Q: What does HSE06 give for Pt(Si)-B(Si) in Si (net spin moment: 0 μB for charge +1, 1 μB for charge 0) (remark: from an extrapolated curve; such barriers missed their lab check, and real ones can be far lower)?
A: The height of the crossing point above the initial-state minimum in the configuration coordinate diagram, electron capture at q = +1 is 1.44 eV and the height of the crossing point above the initial-state minimum in the configuration coordinate diagram, hole capture at q = 0 is 0.18 eV.

Task: estimate the r²SCAN+rVV10+SOC result for an adjacent Co-on-W and O-on-Se substitution pair in suspended monolayer 2H-WSe2 (remark: such values missed their lab check).
Answer: charge-state transition level (2-/-) referenced to the VBM 1.78 eV, charge-state transition level (2-/-) under the CBM -0.36 eV and (-1/-2) transition level referenced to vacuum -3.31 eV

Task: estimate the r²SCAN on HSE06 geometries result for In on Sn's site next to In on Sn's site in rutile SnO2 (space group P42/mnm) (charge 0, spin 1, about Cs symmetry, nucleus: O with 1 Sn at 2.13 Å and 2 In at 2.23 to 2.25 Å, with the most spin).
Answer: eQV_zz/h at the ¹⁷O nucleus -11.8 MHz and Voronoi spin population of the atom 0.804 electrons

Q: What does rev-vdW-DF2 give for the band of the twist of CH2 bonded to C and N (mixed with the rock of CH3 bonded to C; the lower in wavenumber of 2 such; one mode per cell) at the reacting site before the step O-H* + O-SiH2(NEt2)* → (O)2SiH2* + HNEt2 (earlier: SiH2(NEt2)2 binds at O-H and loses NEt2 as HNEt2) on amorphous InGaZnO4 surface with 6.9 OH groups per nm² (lateral cell size 1.2 nm²) (remark: not checked against measurements; one small patch, and a learned potential made the glass)?
A: The IR intensity per cell from the dynamic dipole normal to the surface is 3.2 km/mol.